* CaBe2Ge2-type Ni₂LaAs₂: r²SCAN net moment 0.00 μB per atom
* SnPd₆Pa (space group Fm3̄m, No. 225): r²SCAN net moment 0.00 μB per atom
* YSc₅ZrC₄Sb₂HF (space group R3m, No. 160): r²SCAN net moment 0.00 μB per atom
* GaBaSbO (space group P6₃mc, No. 186): r²SCAN+rVV10 net moment 0.00 μB per atom
* Pt3Cu2Au3B (space group P-62m): r²SCAN net moment 0.00 μB per atom
* Mo₆KS₁₂ (space group P1̄, No. 2): r²SCAN net moment 0.00 μB per atom
* Pd₆YKSe₈ (space group Pm3̄, No. 200): r²SCAN net moment 0.00 μB per atom
* CdAg₂GeTeSe₃ (space group Cm, No. 8): r²SCAN+rVV10 net moment 0.00 μB per atom
* Y₄C₄Te (space group P1̄, No. 2): r²SCAN+rVV10 net moment 0.00 μB per atom
* Cu₂Lu₂O₅ (space group Pna2₁, No. 33): r²SCAN+U+rVV10 net moment 0.00 μB per atom
* SnI₄ (space group Pa3̄, No. 205): HSE06+D3 net moment 0.00 μB per atom
* CrLiSiO₄ (space group P4₁22, No. 91): r²SCAN+U net moment 0.00 μB per atom
* Ti₂Pr₂O₅S₂ (space group I4/mmm, No. 139): r²SCAN (remark: 4f moments left out) net moment 0.00 μB per atom
* NiTbB (space group P4/nmm, No. 129): r²SCAN (remark: 4f moments left out; the magnetic order is undecided) net moment 0.09 μB per atom
* Sn₂AlMn₄Sb₂ (space group P2/m, No. 10): r²SCAN net moment 0.00 μB per atom
* Ca₁₂Si₃O₂₀H₄ (space group P2₁2₁2, No. 18): r²SCAN net moment 0.00 μB per atom
* TaAlSrBaO₆ (space group F4̄3m, No. 216): r²SCAN net moment 0.00 μB per atom
* TlZr₄C₂ (space group P6₃/mmc, No. 194): r²SCAN net moment 0.00 μB per atom
* Pt₃Ba₂O₈ (space group C2/m, No. 12): r²SCAN net moment 0.00 μB per atom
* BiCsTe₂ (space group C2/c, No. 15): r²SCAN+rVV10 net moment 0.00 μB per atom
* TaIn₂La₃Sr₂O₁₂ (space group P1̄, No. 2): r²SCAN net moment 0.00 μB per atom
* FeO (space group C2/m, No. 12): r²SCAN (remark: the magnetic order is undecided) net moment 0.00 μB per atom
* Pd₂₁IrGe₈Te₆ (space group Cm, No. 8): r²SCAN net moment 0.00 μB per atom
* AlHfTaO6 (space group P42nm): HSE net moment 0.00 μB per atom